Calculated properties

HSE06 ΔSCF on r2SCAN geometries run on melt-quenched amorphous InGaZnO₄ (quench rate 3 K/ps), Ga atom (with a share of the trapped electrons; neighbours O at 1.85, 1.91 and 1.95 Å; nearest metal Ga at 2.37 Å; 1.92 Å from the defect) at an O vacancy (charge 0; the missing O was bonded to 3 Ga; nearest metals Ga at 1.7 Å, Ga at 1.9 Å, Ga at 2.4 Å, Ga at 2.8 Å and Zn at 3.3 Å) (remark: not checked against measurements; a learned potential made the glass) finished: ΔBE(Ga 2p) relative to the Ga mean in the defect-free film = -0.18 eV
ωB97M-V/C-PCM//B3LYP-D4 run on the aqueous cleavage of the Si-Si bond of Si(SiH3)2F-SiH3 (a cluster model of silicon) by OH⁻, 3 further explicit waters, etchant at 1 mol/L, associative path (remark: this method missed its lab check) finished: reactant-complex free energy at 25 °C, referenced to the free reactants = 15.7 kJ/mol, Gibbs energy change from the separated reactants to the first intermediate (adduct) at 25 °C = -20.2 kJ/mol, relative Gibbs energy ΔG of INT2 (bond cleaved, incoming group bound to the central atom, 25 °C, separated reactants as zero) = 0.1 kJ/mol, relative Gibbs energy of the third transition state (hydrogen transfer, 25 °C, separated reactants = 0) = -0.8 kJ/mol, Gibbs free energy change from the separated reactants to the product complex at 25 °C = -107.8 kJ/mol
rev-vdW-DF2 run on N on Se's site beside a vacancy of Se across the layer in free-standing monolayer 2H-WSe₂ finished: q at EF = E_VBM + Eg/2 = 0.00 e
r2SCAN+rVV10//rev-vdW-DF2 run on SiBr2 adsorbed on Si-terminated C54-TiSi2(111) (remark: the same calculation in rev-vdW-DF2 missed its lab check; some starts fell apart, so it may be short-lived) finished: surface binding energy of the adsorbate, Eb (negative if bound) = -2.28 eV, E_form (ref. HBr(g), SiH₄(g), H₂(g)) = -2.22 eV
ωB97M-V//ωB97X-D3(BJ) run on gas-phase reaction Hf(MeCp)2(CH3)2 + Si(OH)(NH2)3 → Hf(OSi(NH2)3)(MeCp)(CH3)2 + MeCpH, second reactant: a molecular model of a silanol on nitride; surface modeled: silicon nitride; MeCpH: 1-methylcyclopentadiene finished: quantum tunnelling correction factor at 100 °C from the Eckart model for the highest transition state = 3.5, quantum tunnelling correction factor at 200 °C from the Eckart model for the highest transition state = 2.1, quantum tunnelling correction factor at 300 °C from the Eckart model for the highest transition state = 1.6, quantum tunnelling correction factor at 400 °C from the Eckart model for the highest transition state = 1.4
harmonic transition-state theory on r2SCAN+rVV10//rev-vdW-DF2 run on elementary step cyclo[CH₂CH₂CHCHCH]* → c-C5H6* + H* on the silicon-terminated NiSi₂(111) surface (remark: the same calculation in rev-vdW-DF2 missed its lab check on barriers; the barrier may be too low, as DFT didn't follow the whole path) finished: log10(k1/s⁻¹), forward step, T = 200 °C = 3.9, log10(k1/s⁻¹), forward step, T = 300 °C = 5.7, log10(k1/s⁻¹), forward step, T = 400 °C = 7.0, log10 of the reverse rate constant in s⁻¹ at 300 °C, per site at unit coverages = 5.3
r²SCAN run on β-Si3N4 (P63/m), Ga on Si's site, charge -1 finished: gallium–nitrogen distance for the 4 closest nitrogen neighbors = 1.88 Å, Ga–N stretching force constant for the 4 nearest N neighbors = 12.5 eV/Å²
DD-r2SCAN run on low quartz (SiO₂), As-for-O substitution (As_O), μ_tot(q = +1) = 0 μB, μ_tot(q = 0) = 1 μB (remark: the spin is unsure; a lower electronic state was found; a lower state was found) finished: (0/+) donor level above the valence band = 3.94 eV, (0/+) donor level below the conduction band = 6.64 eV